Calculated properties

According to a collision-limit estimate on r2SCAN-D4//PBE0-D3(BJ), the gas-phase reaction Ge(iPr-fmd)2 → Ge(iPr-fmd) + iPr-fmd (iPr-fmd: N,N'-diisopropylformamidinato) (remark: not checked against measurements) has an upper limit of log10 k∞ (k∞ in s⁻¹) at 200 °C of -9.0, an upper limit of log10 k∞ (k∞ in s⁻¹) at 300 °C of -3.6 and an upper limit of log10 k∞ (k∞ in s⁻¹) at 400 °C of 0.2.
According to RPBE on rescaled r2SCAN geometries, a free-standing [110] nanowire (d = 0.81 nm) of NiSi2 (No. 225) (15 atoms per unit cell, composition Ni5Si10) (remark: this method missed its lab check on elements' work functions; run without spin, though it may be magnetic) has an electron work function of 4.50 eV.
At the GGA-PBEsol level, a rutile TiO2 supercell (8 formula units) containing 1 interstitial H plus 1 Al substituting for Ti (lowest-energy config. found, stress = 0, SG P1, ideal rutile axes, a ≤ b) (remark: not checked against measurements) shows a lattice parameter a of 4.526 Å, a b-axis lattice constant of 4.648 Å, a lattice parameter c of 2.935 Å, a volume per f.u. of 30.87 Å³ and a largest cell-angle deviation Δθ_max from 90° of 0.8 deg.
At the r2SCAN+rVV10 level, SiMe3(NMe2) adsorbed on a free monolayer of MoS2, with one top S in 16 missing (coverage 0.72 per nm², intact) shows a min. nonbonded d(H···S), H in adsorbate, S in surface of 2.85 Å and a largest Si-N bond length change, adsorbed minus free molecule of 0.015 Å.